Simulation summary

Q: What does rev-vdW-DF2 give for the reaction Sc(Cp)* → Sc(cyclo[CCHCHCHCH])* + H* on Al/Sc-terminated Al3Sc(111) precovered with 6.9 Sc per nm² (periodic surface cell of 1.16 square nanometres) (remark: this method puts whole depositions too far uphill; the program warned about an electronic state)?
A: The reaction energy (each species adsorbed separately) is -0.86 eV.